compound & space group & case & method & remark & result \\
\hline
wurtzite ZnO & P63mc & F on O's site next to Li on Zn's site, charge 0, atom: Li with 3 O at 1.92 to 1.93 Å and 1 F at 2.12 Å, part of the defect & PBEsol ΔSCF on r2SCAN geometries & such values missed their lab check, which had only other elements & ΔEB(Li 1s) relative to Li_Zn (q = -1) 0.86 eV \\
InGaZnO4 & P2/m & Li on Zn's site next to Si on Ga's site, Ga and Zn ordered in rows, charge 0, atom: Li with 5 O at 1.95 to 2.41 Å, part of the defect & HSE06 ΔSCF on r2SCAN geometries & such values missed their lab check, which had only other elements & ΔEB(Li 1s) relative to Li_Zn (q = -1) 0.62 eV \\
diamond cubic Si & Fd3̄m & (Ga(Si)–Liᵢ) defect complex, charge 0, atom: Li with 1 Ga at 2.39 Å and 9 Si at 2.48 to 2.79 Å, part of the defect & PBEsol ΔSCF on r2SCAN geometries & such values missed their lab check, which had only other elements; one k-point can split like atoms by about 0.3 eV & Li 1s core-level binding energy shift relative to interstitial Li in charge state +1 -0.47 eV \\
quartz (SiO₂) & P3₂21 & (Sn(Si)–Liᵢ) defect complex, charge +1, atom: Li with 4 O at 1.96 to 1.97 Å and 1 Si at 2.57 Å, part of the defect & HSE06 ΔSCF on r2SCAN geometries & such values missed their lab check, which had only other elements & Li 1s core-level binding energy shift relative to interstitial Li in charge state +1 -0.38 eV \\